When a freestanding HfO2 membrane with (201) faces and 7 cation layers, derived from the antipolar orthorhombic Pbca polymorph (indexed on a 10.0 × 5.2 × 5.0 Å cell, bare) is calculated with r2SCAN+rVV10 (remark: the same calculation in HSE06 missed its lab check; the k-mesh can miss a band edge), the ionisation potential from the bulk valence band maximum averaged over the two faces is 6.51 eV. We ran HSE06 on r2SCAN+rVV10 geometries on a free-standing (001) slab of monoclinic (P21/c) ZrO2 with 6 cation layers (at -3% biaxial strain, bare) (remark: not checked against measurements; the k-mesh can miss a band edge) and found that its ionisation energy (mean of both faces) is 8.39 eV, its electron affinity χ (two-surface average) is 3.17 eV and its theoretical bandgap (counting any surface states) is 5.21 eV. When a free-standing (001) film of 6 cation layers cut from brookite (Pbca) TiO2 (indexed on a 9.2 × 5.4 × 5.1 Å cell, with 5 H2O taken up on each face per 50 Å² cell) is calculated with one-shot HSE06 on r2SCAN+rVV10 orbitals and geometries (remark: this method missed its lab check; some molecules are loosely bound and turn easily; sensitive to the arrangement of H; the k-mesh can miss a band edge), the IE from the bulk valence band edge (higher-E_vac face) is 7.41 eV and the depth of the bulk valence band maximum below the lower of the two surface vacuum levels is 6.67 eV. When a free-standing (101) film of 8 cation layers cut from polar orthorhombic (Pca21) Hf0.5Zr0.5O2 (polar axis c, Hf and Zr in alternate planes, bare) is calculated with one-shot HSE06 on r2SCAN+rVV10 orbitals and geometries (remark: this method missed its lab check; the k-mesh can miss a band edge), the ionisation energy I from bulk Ev at the surface with positive bound charge is 6.35 eV and the ionisation energy I from bulk Ev at the surface with negative bound charge is 8.47 eV. We ran one-shot HSE06 on r2SCAN+rVV10 orbitals and geometries on a freestanding (101)-oriented tetragonal ZrO2 (P42/nmc) thin film with a thickness of 6 cation layers (indexed on a 3.6 × 3.6 × 5.2 Å cell, bare, doped with 2 Y for Zr and 1 O vacancy per 45 Å² cell, dopants in the outermost cation layer) (remark: not checked against measurements; the k-mesh can miss a band edge) and found that its ionisation energy I for the face near the dopant sites is 7.34 eV, its ionization energy I of the face farther from the dopants is 7.83 eV, its electron affinity of the surface near the dopants is 1.91 eV, its EA (far face) is 2.39 eV and its theoretical bandgap (counting any surface states) is 5.44 eV.